| Formula | Case | Theory | Remark | Result |
|---|---|---|---|---|
| H diffusion into the Rh(111) surface | H areal density 1.8 nm⁻², initial state: most stable surface site, final state: most stable subsurface site no deeper than 2.15 Å | RPBE on rescaled rev-vdW-DF2 geometries | - | overall barrier (without zero-point energy) 0.71 eV |
| O diffusion into the Ru(0001) surface | O areal density 1.7 nm⁻², from the energetically preferred site in the top 2.15 Å to that 2.15–4.3 Å below the surface | RPBE on rescaled rev-vdW-DF2 geometries | - | overall barrier (without zero-point energy) 2.46 eV |
| hydroxylated hexagonal La2O3(0001) at a coverage of 10.0 OH per nm² | reaction O-Hf(C5H5)(NMe2)2* + H2O → O-Hf(C5H5)(NMe2)(OH)* + HNMe2 (co-reactant's ligand exchange; following O-H* + HfCp(NMe2)3 → O-Hf(C5H5)(NMe2)2* + HNMe2; the grafted Hf is bonded to one O and one OH of the surface), in-plane supercell area 1.20 nm² | rev-vdW-DF2//r2SCAN+rVV10 | r2SCAN+rVV10 missed its lab check on barriers; includes a rearrangement after desorption; the barrier may be largely the molecule's release from another site | overall barrier (largest rise from any state to a later one, desorption included) 0.22 eV |
| Br-covered Mo(110) (3.6 Br atoms per nm² on the terrace) | etch step *MoBr3 + *Br → MoBr4(g) (the Mo is an adatom, and takes Br from the terrace), 1.12 nm² slab cell | rev-vdW-DF2//r2SCAN+rVV10 | not checked against measurements; the open-shell product is less sure | overall barrier (largest rise from any state to a later one, desorption included) 6.37 eV |
| α-cristobalite SiO2 cut along the (101) plane and hydroxylated to 4.9 Q³ Si–OH groups per nm² | etch step (*O)3SiH + HF(g) + H2O(g) → (*O)2SiHF + *OH + H2O(g) (HF breaking the Si-O back bond, with H2O as the proton's relay), A_cell = 1.63 nm² | HSE06-D3(BJ)//r2SCAN+rVV10 with a ωB97M-V cluster correction | r2SCAN+rVV10 missed its lab check on barriers; a better way to the gas may need less | overall barrier (largest rise from any state to a later one, desorption included) 1.29 eV |
| inward diffusion of F at the Al(111) surface | 2.0 F atoms/nm², from its most stable site up to 2.15 Å deep to that 2.15 to 4.3 Å deep | rev-vdW-DF2 | not checked against measurements | overall barrier (without zero-point energy) 0.68 eV; zero-point correction to the barrier 0 eV; rate prefactor (300 °C) 2.5e+12 s⁻¹ |
| diffusion of O toward the bulk at the Al-terminated θ-CuAl2(001) surface | most weakly bound atom of a 9.6 atoms/nm² O adlayer (7 per cell), the rest remaining adsorbed, from its most stable subsurface site within 2.15 Å of the surface to its most stable site at a depth of 2.15–5 Å | RPBE on rescaled rev-vdW-DF2 geometries | not checked against measurements; the layer reconstructs the surface, and other reconstructions may be lower; a host atom moved far off its site; a whole plane shifted sideways, so it may depend on the slab's size | overall barrier (without zero-point energy) 1.10 eV |
| hydroxylated monoclinic HfO2(-111) with 2.3×10¹⁴ terminal and 2.3×10¹⁴ bridging OH/cm² | etch step *Hf + *OH + HF(g) + H2O(g) → *Hf-F + H2O(g) + H2O(g) (HF turning OH into H2O, with H2O as the proton's relay), 1.31 nm² slab cell | HSE06-D3(BJ)//r2SCAN+rVV10 | not checked against measurements; a better way to the gas may need less; no saddle was found; the barrier from the intact adsorbed state is unknown | overall barrier (largest rise from any state to a later one, desorption included) 2.36 eV |